{"formula": "Cu2CdSnTe4", "sg": "I-42m", "case": "(001) surface", "xc": "r2SCAN", "adsorption energy of the undissociated H2O molecule with the r²SCAN meta-GGA [eV]": -0.36}